According to r2SCAN+rVV10, C11H10Cl2N2NiO in P-1 has an E_VBM − E_VBM(opposite spin) of 0.10 eV and an opposite-spin conduction band edge above the CBM of 0.53 eV. At the r2SCAN+rVV10 level, Ba8AgN2 in C2/m shows a stiffness coefficient c46 of 0.7 GPa.